Computed values

Compound & System & Functional & Remark & E(relaxed slab) + E(departed species at rest) − E(initial slab) − E(free projectile) [eV] \\
\hline
bare Si(100), with buckled dimers (p(2×2)) & one impact of a neutral 25 eV Ar atom, incident along the normal, aimed at a point 0.1 Å from the highest Si atom, on a line that passes 0.10 Å from Si at the top and 1.82 Å from Si 1.4 Å below the top, slab at 0 K & RPBE on r²SCAN geometries & not checked against measurements; not converged with the k-mesh; one trajectory, not a mean & 3.72 \\